{"compound": "In3Al2P2Sb3", "space_group": "R3m, No. 160", "method": "GGA-PBEsol", "V/N [Å³ per atom]": 28.5}